Calculated properties

r²SCAN on rescaled PBEsol geometries run on Co (P63/mmc), cleavage through a sheet of V on Co sites in the (0001) plane, V areal density 4.78 nm⁻², i.e. 1 per 4 in-plane primitive cells, uncharged cell, interlayer spacing 1.98 Å at the cut (remark: not checked against measurements) finished: relative change in the peak traction (from the pure crystal's, estimated at PBEsol's peak opening) = -3.9 %